{"compound": "La5Ag", "space_group": "P4/mmm", "method": "PET-OMat-S (machine-learned potential)", "elastic constant C44 [GPa]": 21.89, "Poisson's ratio (Hill average)": 0.260, "longitudinal speed of sound in a polycrystal [km/s]": 2.671, "transverse speed of sound in a polycrystal [km/s]": 1.522, "elastic Debye temperature [K]": 155.7}
{"compound": "trigonal VMo3Ga2C2", "space_group": "P3m1", "method": "SevenNet-l3i5 (machine-learned potential)", "elastic constant C44 [GPa]": 68.75, "Poisson's ratio (Hill average)": 0.359, "longitudinal speed of sound in a polycrystal [km/s]": 5.750, "transverse speed of sound in a polycrystal [km/s]": 2.699, "elastic Debye temperature [K]": 383.0}
{"compound": "cubic Ag3VTe4", "space_group": "P-43m", "method": "DFT-PBEsol", "elastic constant C44 [GPa]": 6.68, "Poisson's ratio (Hill average)": 0.323, "longitudinal speed of sound in a polycrystal [km/s]": 2.356, "transverse speed of sound in a polycrystal [km/s]": 1.204, "elastic Debye temperature [K]": 128.0}
{"compound": "tetragonal BaZn2InSn", "space_group": "I-4m2", "method": "PET-MAD-S 1.6 (machine-learned potential)", "elastic constant C44 [GPa]": 40.80, "Poisson's ratio (Hill average)": 0.225, "longitudinal speed of sound in a polycrystal [km/s]": 3.585, "transverse speed of sound in a polycrystal [km/s]": 2.135, "elastic Debye temperature [K]": 240.1}
{"compound": "trigonal AlSiO3", "space_group": "P-31m", "method": "MACE-MPA-0+D3(BJ) (machine-learned potential)", "elastic constant C44 [GPa]": 34.27, "highest zone-centre vibration of the computed cell [cm⁻¹]": 778.0, "Poisson's ratio (Hill average)": 0.289, "longitudinal speed of sound in a polycrystal [km/s]": 8.787, "transverse speed of sound in a polycrystal [km/s]": 4.790, "elastic Debye temperature [K]": 708.3}
{"compound": "tetragonal Au2AgZn", "space_group": "P4mm", "method": "PET-MAD-S 1.6 (machine-learned potential)", "remark": "doubtful: it relaxed to a cell whose proportions differ from the given one's by over 8%", "elastic constant C44 [GPa]": 38.78, "Poisson's ratio (Hill average)": 0.406, "longitudinal speed of sound in a polycrystal [km/s]": 3.025, "transverse speed of sound in a polycrystal [km/s]": 1.202, "elastic Debye temperature [K]": 158.9}
{"compound": "tetragonal VTaRh6", "space_group": "P4/mmm", "method": "PET-MAD-S 1.6 (machine-learned potential)", "elastic constant C44 [GPa]": 171.8, "Poisson's ratio (Hill average)": 0.253, "longitudinal speed of sound in a polycrystal [km/s]": 5.772, "transverse speed of sound in a polycrystal [km/s]": 3.318, "elastic Debye temperature [K]": 455.7}
{"compound": "trigonal Sc3YAl2N6", "space_group": "P-3m1", "method": "DFT-PBEsol", "elastic constant C44 [GPa]": 137.1, "Poisson's ratio (Hill average)": 0.231, "longitudinal speed of sound in a polycrystal [km/s]": 9.235, "transverse speed of sound in a polycrystal [km/s]": 5.459, "elastic Debye temperature [K]": 816.8}
{"compound": "CaAgLaGa", "space_group": "F-43m", "method": "DFT-PBEsol", "elastic constant C44 [GPa]": 33.17, "Drude plasma energy (mean over directions) [eV]": 4.290, "resistivity times mean free path, ρλ (mean over directions) [10⁻¹⁶ Ω m²]": 13.73, "Poisson's ratio (Hill average)": 0.302, "longitudinal speed of sound in a polycrystal [km/s]": 3.789, "transverse speed of sound in a polycrystal [km/s]": 2.017}
{"compound": "hexagonal Zr2GeN", "space_group": "P63/mmc", "method": "PET-OMat-S (machine-learned potential)", "elastic constant C44 [GPa]": 102.5, "Poisson's ratio (Hill average)": 0.302, "longitudinal speed of sound in a polycrystal [km/s]": 5.912, "transverse speed of sound in a polycrystal [km/s]": 3.151, "elastic Debye temperature [K]": 416.1}
{"compound": "tetragonal ordered AlP0.25As0.5Sb0.25", "space_group": "I-4", "method": "GFN1-xTB (tight binding)", "elastic constant C44 [GPa]": 36.62, "highest zone-centre vibration of the computed cell [cm⁻¹]": 400.4, "Poisson's ratio (Hill average)": 0.325, "Vickers hardness (empirical estimate) [GPa]": 4.187, "longitudinal speed of sound in a polycrystal [km/s]": 5.294, "transverse speed of sound in a polycrystal [km/s]": 2.696}
{"compound": "Sr2CaO3", "space_group": "P-3m1", "method": "PET-OMat-S (machine-learned potential)", "elastic constant C44 [GPa]": 59.94, "Poisson's ratio (Hill average)": 0.231, "longitudinal speed of sound in a polycrystal [km/s]": 6.127, "transverse speed of sound in a polycrystal [km/s]": 3.623, "elastic Debye temperature [K]": 469.9}
{"compound": "rhombohedral LaScAsTe", "space_group": "R3m", "method": "PET-OMat-S (machine-learned potential)", "elastic constant C44 [GPa]": 49.38, "Poisson's ratio (Hill average)": 0.244, "longitudinal speed of sound in a polycrystal [km/s]": 4.424, "transverse speed of sound in a polycrystal [km/s]": 2.574, "elastic Debye temperature [K]": 282.5}
{"compound": "rhombohedral NaScS2", "space_group": "R3m", "method": "PET-OMat-S (machine-learned potential)", "elastic constant C44 [GPa]": 13.68, "Poisson's ratio (Hill average)": 0.290, "longitudinal speed of sound in a polycrystal [km/s]": 5.665, "transverse speed of sound in a polycrystal [km/s]": 3.083, "elastic Debye temperature [K]": 372.6}
{"compound": "hexagonal HfTiSi", "space_group": "P-62m", "method": "PET-OMat-S (machine-learned potential)", "elastic constant C44 [GPa]": 96.87, "Poisson's ratio (Hill average)": 0.272, "longitudinal speed of sound in a polycrystal [km/s]": 5.387, "transverse speed of sound in a polycrystal [km/s]": 3.017, "elastic Debye temperature [K]": 386.7}
{"compound": "cubic TaPt3", "space_group": "Pm-3m", "method": "DFT-PBEsol", "elastic constant C44 [GPa]": 79.74, "Drude plasma energy (mean over directions) [eV]": 4.371, "resistivity times mean free path, ρλ (mean over directions) [10⁻¹⁶ Ω m²]": 8.178, "Poisson's ratio (Hill average)": 0.371, "longitudinal speed of sound in a polycrystal [km/s]": 4.397, "transverse speed of sound in a polycrystal [km/s]": 1.988}